Computed values

When rhombohedral ordered BaCdPBr0.75Cl0.25 (R3m) is calculated with HSE06+D3(BJ) (remark: doubtful: it includes the strain energy of another functional's geometry), the energy of mixing from BaCdPCl and BaCdPBr in the R3m structure is 1.268 meV/atom.
We ran r²SCAN+D3(BJ) on monoclinic ordered BaCdPBr0.5Cl0.5 (Pm) (remark: doubtful: it includes the strain energy of another functional's geometry) and found that its energy of mixing from BaCdPCl and BaCdPBr in the R3m structure is 1.247 meV/atom.